HSE06 gives the Ta–Cl complex (Ta_Zr–Cl_O) in monoclinic zirconium dioxide (charge +1, spin 1/2, on the O site with 3 Zr at a mean 2.09 Å, about C1 symmetry) a N↑ − N↓ summed over all Cl atoms of 0.03 electrons, a N↑ − N↓ summed over all O atoms of 0.24 electrons, a N↑ − N↓ summed over all Ta atoms of 0.64 electrons and a N↑ − N↓ summed over all Zr atoms of 0.09 electrons.